DFT results

[PBEsol] Al₂Ga₃InN₆(1 0 0) surface [C2, monoclinic], 9.6 Å film: E_vac − E_CBM = 4.30 eV
[HISS+SOC] dreyerite (bismuth vanadate), (1 0 0) surface, 11.0 Å film: E_vac − E_CBM = 4.65 eV
[r²SCAN] ordered Cd₀.₂Zn₀.₈S₀.₄Te₀.₆(11-20) surface [R3m, rhombohedral], 4.2 Å film: E_vac − E_CBM = 3.05 eV
[PBEsol] Ba₂HgAsBi(1 1 0) surface [Cmc2₁, orthorhombic], 9.2 Å film: E_vac − E_CBM = 2.08 eV